Computed values

[PBEsol] Si5C3Ge2 (I-4m2): density of states within about 0.2 eV of the Fermi energy = 0.220 states/eV per atom
[PBE] HfZrTiN3 (Imm2), -1.6% biaxial strain in the (001) plane: density of states within about 0.2 eV of the Fermi energy = 0.386 states/eV per atom, strain energy = 9.582 meV atom⁻¹, half-trace of the in-plane stress tensor (compression negative) = -8.587 GPa
[PBEsol] PbAl2SnO6 (R32): density of states within about 0.2 eV of the Fermi energy = 0.066 states/eV per atom
[PBEsol] B2 TiRu (Pm-3m): density of states within about 0.2 eV of the Fermi energy = 0.254 states/eV per atom, average electron speed at the Fermi level = 7.363 10⁵ m/s, melting point = 2478 K; vs experiment: melting point = 2120 °C (CsCl type)
[LAK] GaAl (C2/m), +3% biaxial strain in the (001) plane (remark: doubtful: the k-mesh, or the interpolation on it, may be too coarse): density of states within about 0.2 eV of the Fermi energy = 0.346 states/eV per atom
[r2SCAN] Ru5Rh (C2/m), +2.4% biaxial strain in the (001) plane: density of states within about 0.2 eV of the Fermi energy = 1.083 states/eV per atom, half-trace of the in-plane stress tensor (compression negative) = 15.45 GPa
[PBE] Ni3Fe (I4/mmm): density of states within about 0.2 eV of the Fermi energy = 0.975 states/eV per atom, average electron speed at the Fermi level = 2.450 10⁵ m/s, spin polarization ratio near the Fermi energy = -67.26 %, maximum spin magnetic moment on a single atom = 2.782 Bohr magnetons; vs experiment: Ni3Fe (Cu3Au type, Pm-3m): ordered moment = 2.97 μB (for Fe, ordered, neutron diffraction)
[PBEsol] Ni3Al2 (P4/mmm), +2.25% biaxial strain in the (001) plane: density of states within about 0.2 eV of the Fermi energy = 0.724 states/eV per atom, spin polarization ratio near the Fermi energy = -7.08 %, strain energy = 6.920 meV atom⁻¹, half-trace of the in-plane stress tensor (compression negative) = 4.216 GPa
[PBEsol] MnFeCo2 (P4mm), -1% uniaxial strain along [100] (remark: doubtful): density of states within about 0.2 eV of the Fermi energy = 1.500 states/eV per atom, average electron speed at the Fermi level = 2.626 10⁵ m/s, spin polarization ratio near the Fermi energy = -16.72 %, maximum spin magnetic moment on a single atom = 1.460 Bohr magnetons, strain energy = 0.817 meV atom⁻¹, uniaxial stress (tension positive) = -3.594 GPa
[PBE] WMo3N2 (Imm2), +1.6% biaxial strain in the (100) plane, other dimensions held: density of states within about 0.2 eV of the Fermi energy = 0.548 states/eV per atom, strain energy = 12.56 meV atom⁻¹, half-trace of the in-plane stress tensor (compression negative) = 10.01 GPa
[PBE] LiAgV2O4 (P2/m): density of states within about 0.2 eV of the Fermi energy = 0.572 states/eV per atom, spin polarization ratio near the Fermi energy = 98.57 %, maximum spin magnetic moment on a single atom = 1.787 Bohr magnetons
[PBE] ScTaNb2Mn2 (Imm2), -1% biaxial strain in the (001) plane: density of states within about 0.2 eV of the Fermi energy = 0.718 states/eV per atom